Computed values

| Compound | Symmetry | System | Functional | Calculated band gap [eV] |
|---|---|---|---|---|
| K2AgAuZrTe4 | C222 | - | HSE | 2.02 |
| monoclinic La6P5S(010) surface | #12 | t_film = 12.6 Å | HSE03 | 0.00 |
| orthorhombic LuCuO3(100) surface | #62 | t_film = 6.1 Å | HSE12s+SOC | 2.14 |
| tetragonal Ir5ZnAl4 | #123 | - | rev-vdW-DF2 | 0.00 |
| Pd5Ag | - | (010) film, about 12 Å thick, with Ni for the outermost Pd | HSE | 0.00 |
| RhAuIn4 | - | (101) film, about 7 Å thick ({111} on the underlying cubic axes) | HSE | 0.00 |
| orthorhombic Cd3SSeTe(100) surface | #44 | t_film = 4.4 Å | WC | 1.63 |
| monoclinic FeSeS(010) surface | #14 | t_film = 11.0 Å | TASK | 0.68 |
| NaCl-type cerium monoxide(110) surface | - | t_film = 12.2 Å | HSE | 0.00 |
| tetragonal SrRuRhSi2 | #119 | - | DFT-LDA | 0.00 |
| hexagonal Ga2AlSb3 | #186 | - | HISS+SOC | 0.93 |
| monoclinic Ti3VC2N2(010) surface | #12 | t_film = 6.0 Å | HSE | 0.00 |